Simulation summary

Task: estimate the PET-OMAD-S (machine-learned potential) result for SrZn2P2 [P-3m1].
Answer: shear modulus (Hill average) 44.86 GPa, Young's modulus (Hill average) 110.3 GPa, elastic constant C11 140.8 GPa, elastic constant C12 33.48 GPa, elastic constant C13 36.04 GPa and elastic constant C33 121.1 GPa

Q: What does PET-OMat-S (machine-learned potential) give for Ag$_2$AsS$_3$ [Imm2]?
A: The shear modulus (Hill average) is 14.74 GPa, the Young's modulus (Hill average) is 40.01 GPa, the Poisson's ratio (Hill average) is 0.357, the longitudinal speed of sound in a polycrystal is 3.792 km/s, the transverse speed of sound in a polycrystal is 1.786 km/s and the elastic Debye temperature is 209.9 K.

Task: estimate the EAM (force field) result for ZrTa [P4/nmm].
Answer: shear modulus (Hill average) 50.12 GPa, Young's modulus (Hill average) 135.3 GPa, elastic constant C11 202.0 GPa, elastic constant C12 133.7 GPa, elastic constant C13 130.4 GPa and elastic constant C33 167.5 GPa

Q: What does PET-OMAD-S (machine-learned potential) give for rock-salt SnSe [Fm$\bar{3}$m]?
A: The shear modulus (Hill average) is 22.42 GPa, the Young's modulus (Hill average) is 59.40 GPa, the elastic constant C11 is 136.4 GPa, the elastic constant C12 is 16.61 GPa, the elastic constant C44 is 9.94 GPa and the Poisson's ratio (Hill average) is 0.325.
As measured, SnSe (Pnma) has a Poisson's ratio of 0.37 (ultrasonic pulse echo). As measured, SnSe (α, Pnma) has a shear modulus of 16 GPa and a Young's modulus of 39 GPa.

Q: What does PET-OMat-S (machine-learned potential) give for Cu$_6$InSb [P$\bar{6}$m2]?
A: The shear modulus (Hill average) is 46.67 GPa, the Young's modulus (Hill average) is 120.6 GPa, the elastic constant C11 is 140.4 GPa, the elastic constant C12 is 65.28 GPa, the elastic constant C13 is 72.34 GPa and the elastic constant C33 is 179.1 GPa.

Task: estimate the GFN1-xTB (tight binding) result for C$_3$GeSi$_6$ [R3m].
Answer: shear modulus (Hill average) 59.89 GPa, Young's modulus (Hill average) 153.7 GPa, elastic constant C11 186.1 GPa, elastic constant C12 63.84 GPa, elastic constant C13 76.97 GPa and elastic constant C33 275.1 GPa

Q: What does SevenNet-0 (machine-learned potential) give for In$_3$GaAs$_3$Sb [Cm]?
A: The shear modulus (Hill average) is 16.48 GPa, the Young's modulus (Hill average) is 43.78 GPa, the Poisson's ratio (Hill average) is 0.328, the Vickers hardness (empirical estimate) is 2.489 GPa, the longitudinal speed of sound in a polycrystal is 3.483 km/s and the transverse speed of sound in a polycrystal is 1.762 km/s.

Q: What does DFT (PBEsol) give for Pb$_2$SnS$_2$Te [P3m1]?
A: The shear modulus (Hill average) is 30.73 GPa, the Young's modulus (Hill average) is 77.64 GPa, the elastic constant C11 is 93.76 GPa, the elastic constant C12 is 29.76 GPa, the elastic constant C13 is 42.10 GPa and the elastic constant C33 is 76.96 GPa.

Task: estimate the PET-OMat-S (machine-learned potential) result for LaYCoNiSe6 [R3].
Answer: shear modulus (Hill average) 22.93 GPa, Young's modulus (Hill average) 62.77 GPa, highest zone-centre vibration of the computed cell 203.5 cm⁻¹, energy of mixing from La2CoNiSe6 and Y2CoNiSe6 in the R-3 structure 7.950 meV/atom, Poisson's ratio (Hill average) 0.369 and longitudinal speed of sound in a polycrystal 4.115 km/s

Q: What does DFT (PBEsol) give for PtTeO4 [I-4]?
A: The shear modulus (Hill average) is 15.62 GPa, the Young's modulus (Hill average) is 40.98 GPa, the elastic constant C11 is 116.6 GPa, the elastic constant C12 is 8.48 GPa, the elastic constant C13 is 32.09 GPa and the elastic constant C33 is 28.05 GPa.

Q: What does SevenNet-l3i5 (machine-learned potential) give for La2Fe2Al2C [C2/m]?
A: The shear modulus (Hill average) is 30.96 GPa, the Young's modulus (Hill average) is 83.42 GPa, the Poisson's ratio (Hill average) is 0.347, the longitudinal speed of sound in a polycrystal is 4.764 km/s, the transverse speed of sound in a polycrystal is 2.306 km/s and the elastic Debye temperature is 291.4 K.

Task: estimate the DFT (PBEsol) result for In2Al2As3Sb [Amm2].
Answer: shear modulus (Hill average) 29.20 GPa, Young's modulus (Hill average) 75.05 GPa, Poisson's ratio (Hill average) 0.285, Vickers hardness (empirical estimate) 4.409 GPa, longitudinal speed of sound in a polycrystal 4.468 km/s and transverse speed of sound in a polycrystal 2.449 km/s

Task: estimate the MACE-MPA-0 (machine-learned potential) result for YNiCdSi2 [I-4m2].
Answer: shear modulus (Hill average) 53.34 GPa, Young's modulus (Hill average) 136.4 GPa, elastic constant C11 168.1 GPa, elastic constant C12 65.54 GPa, elastic constant C13 67.53 GPa and elastic constant C33 188.2 GPa

Q: What does DFT (PBEsol) give for ZrRuSi [Pnma]?
A: The shear modulus (Hill average) is 82.33 GPa, the Young's modulus (Hill average) is 216.7 GPa, the Poisson's ratio (Hill average) is 0.316, the longitudinal speed of sound in a polycrystal is 6.302 km/s, the transverse speed of sound in a polycrystal is 3.268 km/s and the elastic Debye temperature is 433.8 K.

Task: estimate the PET-MAD-S 1.6 (machine-learned potential) result for Rb$_3$KTe$_2$ [P$\bar{4}$m2].
Answer: shear modulus (Hill average) 6.00 GPa, Young's modulus (Hill average) 15.53 GPa, elastic constant C11 20.64 GPa, elastic constant C12 9.21 GPa, elastic constant C13 7.79 GPa and elastic constant C33 22.00 GPa

Q: What does PET-OMAD-S (machine-learned potential) give for Cd$_4$HgSTe$_4$ [R3m]?
A: The shear modulus (Hill average) is 13.58 GPa, the Young's modulus (Hill average) is 36.82 GPa, the elastic constant C11 is 64.16 GPa, the elastic constant C12 is 32.37 GPa, the elastic constant C13 is 29.66 GPa and the elastic constant C33 is 72.21 GPa.

Task: estimate the DFT (PBEsol) result for Na$_2$Li$_2$SnO$_4$ [C2/m].
Answer: shear modulus (Hill average) 42.48 GPa, Young's modulus (Hill average) 105.9 GPa, Poisson's ratio (Hill average) 0.246, longitudinal speed of sound in a polycrystal 5.784 km/s and transverse speed of sound in a polycrystal 3.356 km/s

Task: estimate the DFT (PBEsol) result for zinc-blende MgSe.
Answer: shear modulus (Hill average) 15.10 GPa, Young's modulus (Hill average) 41.02 GPa, elastic constant C11 59.24 GPa, elastic constant C12 42.57 GPa and elastic constant C44 22.47 GPa

Task: estimate the PET-OMat-S (machine-learned potential) result for TaNb3B4 [Cm].
Answer: shear modulus (Hill average) 192.9 GPa, Young's modulus (Hill average) 464.7 GPa, Poisson's ratio (Hill average) 0.205, longitudinal speed of sound in a polycrystal 7.570 km/s, transverse speed of sound in a polycrystal 4.614 km/s and elastic Debye temperature 671.8 K

Q: What does MACE-MPA-0 (machine-learned potential) give for Zr$_4$Ta$_4$HgAu$_3$ [I4mm]?
A: The shear modulus (Hill average) is 46.91 GPa, the Young's modulus (Hill average) is 126.5 GPa, the elastic constant C11 is 206.1 GPa, the elastic constant C12 is 82.38 GPa, the elastic constant C13 is 117.8 GPa and the elastic constant C33 is 211.3 GPa.

Q: What does DFT (PBEsol) give for LiSbTe$_2$ [R$\bar{3}$m]?
A: The shear modulus (Hill average) is 22.04 GPa, the Young's modulus (Hill average) is 54.80 GPa, the elastic constant C11 is 72.42 GPa, the elastic constant C12 is 19.79 GPa and the elastic constant C13 is 22.22 GPa.

Q: What does PET-OMAD-S (machine-learned potential) give for MgCd$_2$STe$_2$ [I$\bar{4}$m2]?
A: The shear modulus (Hill average) is 12.54 GPa, the Young's modulus (Hill average) is 34.31 GPa, the elastic constant C11 is 67.73 GPa, the elastic constant C12 is 25.21 GPa, the elastic constant C13 is 37.77 GPa and the elastic constant C33 is 52.99 GPa.

Q: What does PET-OMat-S (machine-learned potential) give for Cd5SSe4 [R3m]?
A: The shear modulus (Hill average) is 15.56 GPa, the Young's modulus (Hill average) is 41.93 GPa, the elastic constant C11 is 71.08 GPa, the elastic constant C12 is 35.10 GPa, the elastic constant C13 is 30.72 GPa and the elastic constant C33 is 76.49 GPa.

Task: estimate the DFT (PBEsol) result for Ag2CdGeSe2Te2 [Fmm2].
Answer: shear modulus (Hill average) 14.14 GPa, Young's modulus (Hill average) 38.81 GPa, Poisson's ratio (Hill average) 0.372, longitudinal speed of sound in a polycrystal 3.416 km/s, transverse speed of sound in a polycrystal 1.541 km/s and elastic Debye temperature 169.6 K

Q: What does DFT (PBEsol) give for ZnZrO$_3$ [R3c]?
A: The shear modulus (Hill average) is 69.00 GPa, the Young's modulus (Hill average) is 182.6 GPa, the elastic constant C11 is 288.3 GPa, the elastic constant C12 is 150.1 GPa and the elastic constant C13 is 116.4 GPa.

Task: estimate the PET-MAD-S 1.6 (machine-learned potential) result for ScTlGeI$_6$ [P312].
Answer: shear modulus (Hill average) 5.07 GPa, Young's modulus (Hill average) 13.24 GPa, elastic constant C11 24.99 GPa, elastic constant C12 11.61 GPa, elastic constant C13 8.78 GPa and elastic constant C33 9.72 GPa

Task: estimate the DFT (PBEsol) result for MgCdMn$_4$Te$_6$ [P3m1] (remark: not the ground state).
Answer: shear modulus (Hill average) 11.04 GPa, Young's modulus (Hill average) 30.24 GPa, elastic constant C11 56.51 GPa, elastic constant C12 31.73 GPa, elastic constant C13 28.24 GPa and elastic constant C33 58.43 GPa

Task: estimate the SevenNet-l3i5 (machine-learned potential) result for TiNb$_3$B$_4$ [Cm].
Answer: shear modulus (Hill average) 136.9 GPa, Young's modulus (Hill average) 343.0 GPa, highest zone-centre vibration of the computed cell 579.6 cm⁻¹, energy of mixing from NbB and TiB in the Cmcm structure -8.266 meV/atom, Poisson's ratio (Hill average) 0.252 and longitudinal speed of sound in a polycrystal 7.814 km/s

Q: What does HSE06 hybrid DFT give for MgNbNi$_2$ [P4/mmm]?
A: The shear modulus (Hill average) is 59.76 GPa, the Young's modulus (Hill average) is 156.3 GPa, the elastic constant C11 is 198.0 GPa, the elastic constant C12 is 108.1 GPa, the elastic constant C13 is 101.4 GPa and the elastic constant C33 is 200.1 GPa.

Q: What does MACE-MPA-0 (machine-learned potential) give for Ge$_3$Si$_7$ [I$\bar{4}$m2]?
A: The shear modulus (Hill average) is 46.77 GPa, the Young's modulus (Hill average) is 118.0 GPa, the elastic constant C11 is 154.9 GPa, the elastic constant C12 is 30.84 GPa, the elastic constant C13 is 61.61 GPa and the elastic constant C33 is 124.0 GPa.

Q: What does PET-OMAD-S (machine-learned potential) give for Sc$_4$SiGe$_3$ [Cm]?
A: The shear modulus (Hill average) is 64.56 GPa, the Young's modulus (Hill average) is 158.1 GPa, the highest zone-centre vibration of the computed cell is 340.3 cm⁻¹, the energy of mixing from ScSi and ScGe in the Cmcm structure is 4.560 meV/atom, the Poisson's ratio (Hill average) is 0.224 and the longitudinal speed of sound in a polycrystal is 6.133 km/s.

Task: estimate the PET-MAD-S 1.6+D3(BJ) (machine-learned potential) result for Ba$_2$SrAs$_2$O$_8$ [R$\bar{3}$m].
Answer: shear modulus (Hill average) 39.93 GPa, Young's modulus (Hill average) 103.5 GPa, elastic constant C11 127.9 GPa, elastic constant C12 56.12 GPa, elastic constant C13 55.60 GPa and elastic constant C33 180.1 GPa